gas-phase ion-pair formation e⁻ + RuCpH(CO)2 → RuCp(CO)2⁺ + H⁻ + e⁻
functional: PBE0-D3(BJ)//ωB97X-D3(BJ)
remark: not checked against measurements
thermodynamic energy threshold E_thr at 0 K: 9.42 eV

polar orthorhombic (Pca21) HfO2 with C on 6.25% of the cation sites, stress-free, one quasi-random Hf30C2O64 cell
functional: r2SCAN
remark: not checked against measurements
VRH bulk modulus: 202 GPa
Hill shear modulus, GH: 101 GPa

AlH2Br(a) → AlHBr(a) + H(a) on the Mo(110) facet
functional: optB88-vdW//rev-vdW-DF2
remark: this method puts whole depositions too far uphill; a bond is so stretched that an adsorbate may be little more than its pieces
ΔE_rxn (species adsorbed separately): -0.19 eV

Fe in Im-3m, in shear on (110) along [1-11], other stresses relaxed
functional: r2SCAN
remark: functionals differ widely for this metal
shear stress based on instantaneous area at a shear strain γ of 1.4%: 0.68 GPa
shear stress based on instantaneous area at a shear strain γ of 3.5%: 1.62 GPa
shear stress based on instantaneous area at a shear strain γ of 7%: 2.50 GPa
shear stress based on instantaneous area at a shear strain γ of 10.5%: 3.80 GPa
shear stress based on instantaneous area at a shear strain γ of 14%: 4.90 GPa
shear stress based on instantaneous area at a shear strain γ of 17.5%: 5.44 GPa